DFT results

Al$_{3}$Ga$_{4}$ZnLa$_{2}$ in P-4m2 was studied in DFT (r2SCAN), where its mean net atomic charge of La from Bader analysis equals 1.43 e, its mean net atomic charge of Zn from Bader analysis equals -0.19 e, its mean net atomic charge of Ga from Bader analysis equals -1.45 e and its mean net atomic charge of Al from Bader analysis equals 1.05 e.
Ca5Mg2Ga in Pbam was studied in DFT (r2SCAN), where its mean net atomic charge of Ca from Bader analysis equals 1.17 e, its mean net atomic charge of Mg from Bader analysis equals -1.71 e and its mean net atomic charge of Ga from Bader analysis equals -2.45 e.